According to r2SCAN+rVV10, a single Cu adatom on the Al_0.75Mg_0.25 top layer of Al(111) (remark: the added element's arrangement is assumed) has a d_min(adatom–Al) at the saddle point of the lowest-energy hopping path of 2.30 Å, a height above the topmost atom of the clean surface at the saddle point of the lowest-barrier hop of 1.46 Å and a size of the adatom's Hirshfeld spin moment at the activated state of the easiest hop of 0.00 Bohr magnetons.
At the rev-vdW-DF2 level, the reaction CCCC* → 2 C2* on Sc/Si-terminated ScSi(010) (axes c < a < b) shows a d(C–C) at the saddle point for the bond being cleaved of 1.92 Å, a TS imaginary mode frequency with a frozen slab (absolute value) of 404 cm⁻¹, a transition-state net Bader charge of the adsorbate of -3.73 e and a ZPE correction to Ea,fwd of -0.08 eV.